Computed values

Crystal & Functional & Result \\
\hline
Al_Si at the a-Ti$_{0.62}$Si$_{0.38}$/Si contact (sample 2, plane 1, site 2, neighbours: 3 Ti, 4 Si) & a tunnelling model on r²SCAN (VASP, relaxed) & log10 of the specific contact resistivity in Ω·cm² -8.98 \\
Al for Ge in plane 5 (site 3, with 3 Ge and 1 Si as neighbours) at a contact of amorphous Ti0.50(Si,Ge)0.50 on Si0.5Ge0.5, sample 9 & r²SCAN (VASP, relaxed, force limit: 0.01) & segregation energy with respect to a bulk site -0.276 eV; change in electron barrier height (ΔΦ$_{B}$,n) 0.995 eV; volume expansion caused by the dopant -2.44 Å3 \\